Computed values

With CHGNet 0.3.0 (machine-learned potential), we obtain for the GaAs (100) surface in P4<sub>2</sub>/mnm, No. 136 (thickness t = 13.8 Å) a surface energy of 0.1 J/m2. As measured, GaAs (F-43m) has a surface energy of 0.76 J/m² ((110) face, fracture surface energy).